DFT results

According to r2SCAN, Cs2LiAl3F12 in R-3m, No. 166 (remark: without LO-TO splitting) has a maximum zone-center phonon frequency (no LO-TO splitting) of 702 cm^-1.

At the r2SCAN level, ZnAuF5 in P-1, No. 2 (remark: without LO-TO splitting) shows a maximum zone-center phonon frequency (no LO-TO splitting) of 588 cm^-1.

At the r2SCAN+rVV10 level, C8H8Br2 in P21/c (remark: without LO-TO splitting) shows a maximum zone-center phonon frequency (no LO-TO splitting) of 3174 cm^-1.

According to r2SCAN, D03 triiron aluminide (remark: has imaginary modes; without LO-TO splitting) has a maximum zone-center phonon frequency (no LO-TO splitting) of 356 cm^-1.

According to r2SCAN, SrP3 in C2/m (remark: without LO-TO splitting) has a maximum zone-center phonon frequency (no LO-TO splitting) of 459 cm^-1.

At the r2SCAN+U+rVV10 level, rhombohedral chromium trichloride in R-3, No. 148 (remark: without LO-TO splitting) shows a maximum zone-center phonon frequency (no LO-TO splitting) of 378 cm^-1.

At the r2SCAN+U level, Fe14O15 in P-1, No. 2 (remark: without LO-TO splitting) shows a maximum zone-center phonon frequency (no LO-TO splitting) of 541 cm^-1.

At the r2SCAN+U level, SrCaMn(PO4)2 in P-1 (remark: without LO-TO splitting) shows a maximum zone-center phonon frequency (no LO-TO splitting) of 1138 cm^-1.

At the r2SCAN+rVV10 level, Mo3Te2S4 in P3m1 (remark: has imaginary modes; without LO-TO splitting) shows a maximum zone-center phonon frequency (no LO-TO splitting) of 453 cm^-1.

According to r2SCAN, Ba4Mg(CN2)4F2 in P2_1/c, No. 14 (remark: without LO-TO splitting) has a maximum zone-center phonon frequency (no LO-TO splitting) of 2110 cm^-1.

At the r2SCAN+rVV10 level, NbOF3 (niobium oxytrifluoride) in Cmcm, No. 63 (remark: without LO-TO splitting) shows a maximum zone-center phonon frequency (no LO-TO splitting) of 951 cm^-1.

At the r2SCAN level, Np(P2S6)2 in I41/a (remark: without LO-TO splitting) shows a maximum zone-center phonon frequency (no LO-TO splitting) of 625 cm^-1.